Calculated properties

DFT (r2SCAN) run on orthorhombic Al₆Cu₆Hf (space group Immm) finished: shear modulus = 87 GPa, Young's modulus = 215 GPa
r²SCAN+rVV10 run on hexagonal cadmium metaarsenate (space group P6₃/mcm) finished: shear modulus = 62 GPa, Young's modulus = 164 GPa
DFT-PBEsol run on o-Ni₄B₃ finished: shear modulus = 119 GPa, Young's modulus = 312 GPa
DFT (r2SCAN) run on tetragonal SnAlGaInAu₂ (space group P-4m2) finished: shear modulus = 26 GPa, Young's modulus = 71 GPa
DFT (r2SCAN) run on PaAl2 (space group P6/mmm) finished: shear modulus = 80 GPa, Young's modulus = 189 GPa
r²SCAN+U run on triclinic V₃CeCa₃KO₁₃ (space group P-1) finished: shear modulus = 37 GPa, Young's modulus = 97 GPa
DFT (r2SCAN) run on monoclinic ZrLu₂CaS₆ (space group C2/m) finished: shear modulus = 31 GPa, Young's modulus = 76 GPa
DFT (r2SCAN) run on tetragonal Rh₆NiMg₄As₆ (space group I-4m2) finished: shear modulus = 68 GPa, Young's modulus = 176 GPa